[r2SCAN meta-GGA] SrTiO3 in the cubic Pm-3m structure with 6.25% of the Ti atoms replaced by Nb (1.0×10²¹ cm⁻³), periodically doped with neutral impurities, r2SCAN cell parameters from before doping, excluding SOC (remark: not checked against measurements; forms that distort the whole host were lower): Fermi level above the conduction band edge = 0.159 eV